Formula; Case; Functional; Remark; Minimum principal strain of the electrode matched to the film (tensile positive) [%]; max. principal electrode strain for lattice matching to the film (tensile > 0) [%]
a shorted capacitor of wurtzite Al0.86Sc0.14N (0001) between Co(0001) electrodes; 8 cation planes thick, ordered alloy with zigzag chains of the rarer cation, hcp Co strained to fit the film, abrupt single-domain model; r2SCAN+rVV10; not checked against measurements; -2.0; -1.7
ferroelectric t-KNbO3(001) (P4mm) between (001)-oriented platinum plates with no voltage across them; 16 cation planes thick, ending in NbO2 below and KO above, fcc Pt strained to fit the film, abrupt single-domain model; r2SCAN+rVV10; not checked against measurements; 0.9; 0.9
wurtzite Al0.86Sc0.14N(0001) capacitor with short-circuited Ir(111) electrodes; 8 cation planes thick, ordered alloy with zigzag chains of the rarer cation, fcc Ir strained to fit the film, abrupt single-domain model; r2SCAN+rVV10; not checked against measurements; 2.6; 2.9